DFT results

formula; space group; case; theory; VBM depth below vacuum [eV]
MgCuP; Pnma; (001) surface, Mg-terminated, with P beneath, from the bulk band edges; r2SCAN; 3.29